Simulation summary

Formula  System  Functional  Minimum non-bonding separation of adsorbate H from surface B [angstrom]  Largest Co-Co bond length change, adsorbed minus free molecule [angstrom]  Largest Δd(Co-C) on adsorption [angstrom]
dicobalt hexacarbonyl tert-butylacetylene adsorbed on a free monolayer of h-BN  molecular adsorption, coverage 0.74 nm⁻²  r2SCAN+rVV10  2.44  0.014  -0.012